Calculated properties

We ran DFT (PBEsol) on the (110) surface of TiMo3 (space group Fm-3m) (8.8 Å film) and found that its surface energy γ is 2.8 J/m².
When the (110) surface of Ni4Si (space group I4/m) (7.7 Å film) is calculated with HSEsol (remark: doubtful: it includes the strain energy of another functional's geometry), the surface energy γ is 2.6 J/m².
We ran HSE03+SOC on the (100) tetragonal ordered Sr0.5Ca0.5Si2 surface (space group I-4m2, #119) (10.8 Å film) (remark: doubtful: it includes the strain energy of another functional's geometry) and found that its surface energy γ is 0.8 J/m².
We ran BEEF-vdW on the (110) orthorhombic TiW surface (space group Cmme, #67) (7.7 Å film) (remark: doubtful: it includes the strain energy of another functional's geometry) and found that its surface energy γ is 2.8 J/m².